Computed values

hybrid DFT (HSE06) predicts that manganese incorporated on the gold sublattice (next to 9 Au and 3 Sn) in zeta′-SnAu5 (1 of 20 replaced) has a spin polarization near E_F of -8.51 % and a maximum local spin moment of 4.613 μ_B. r2SCAN+rVV10 predicts that the (010) surface of CoPt2Ni3 [Cm] (6.6 Å film) (remark: doubtful) has a spin polarization near E_F of -60.49 %.